Calculated properties

Calculations on an unsupported (0001) nanosheet of 7 cation layers taken from the wurtzite polymorph of GaN (P6_3mc) (2×2 cell, with 3 × (OH⁻ added on the positive face and H⁺ added on the negative face), doped with 1 In for Ga per 35 Å² cell, dopants in the middle layers) with LDA on r2SCAN+rVV10 geometries (remark: not checked against measurements) yield a solution energy (taking up wurtzite InN and giving off wurtzite GaN) of 0.375 eV per In. Calculations on a (100)-oriented freestanding β-Ga2O3 (C2/m) film 6 cation layers thick (indexed on a 12.2 × 3.0 × 5.8 Å cell, 2×1 cell, bare, doped with 1 In for Ga per 35 Å² cell, dopants in the middle layers) with r2SCAN+rVV10 (remark: not checked against measurements) yield a solution energy (taking up bixbyite In2O3 and giving off β-Ga2O3) of 0.361 eV per In and an absolute change on doping in the vacuum-level difference between the two faces of 0.15 eV.